DFT results

With r2SCAN, we obtain for orthorhombic Sn2SiS4 (Pnma, No. 62) a total magnetic moment per atom of 0.0 μ_B/atom.
With r²SCAN+rVV10, we obtain for hexagonal YB (P6/mmm, No. 191) a total magnetic moment per atom of 0.2 μ_B/atom.